Simulation summary

compound; case; theory; remark; C_Q(⁶⁷Zn) [MHz]; quadrupolar asymmetry parameter η_Q
a-InGaZnO4; "Zn atom (with a share of the trapped electrons; neighbours O at 1.97, 2.04 and 2.12 Å; nearest metal Ga at 2.42 Å; 1.68 Å from the defect) at an O vacancy (charge 0; the missing O was bonded to 1 In, 1 Ga and 1 Zn; nearest metals Zn at 1.7 Å, Ga at 1.7 Å, In at 2.5 Å, Ga at 2.6 Å and In at 2.9 Å)"; r2SCAN; "such values missed their lab check; a learned potential made the glass; includes a lasting rearrangement of the glass"; 17.0; 0.42